Compound, Space group, Theory, Result
thallium bismuth manganese chloride (TlBiMnCl₆), "P3̄1c, trigonal", r2SCAN+U+rVV10, net spin moment 0.00 Bohr magnetons per atom
silver copper chloride (AgCuCl₄), "C2/c, monoclinic", r2SCAN+U+rVV10, E_hull 8 meV/atom; density 3.76 g/cm^3
intermetallic Sc₂RuAl, "Fm3̄m, cubic", DFT-r2SCAN, orbital-resolved DOS at EF for Sc 3d (eV⁻¹ per Sc atom) 0.48; orbital-resolved DOS at EF for Ru 4d (eV⁻¹ per Ru atom) 0.52; orbital-resolved DOS at EF for Al 3p (eV⁻¹ per Al atom) 0.32
K3TiBr7, Cm, r2SCAN+rVV10, m*h (∥ [101]) 0.56 mₑ; hole effective mass along a direction 13° from [101̄] 26 mₑ